Simulation summary

unsupported 4-cation-layer slab model of the rutile (P42/mnm) TiO2 (110) surface, 2×1 supercell, 2 HCl adsorbed on each surface per 38 Å² cell
functional: r2SCAN+rVV10
remark: not checked against measurements; these methods wrongly put other TiO2 phases below rutile
total energy minus the energies of bulk rutile (P42/mnm) and isolated HCl at 0 K: -25.8 meV per cation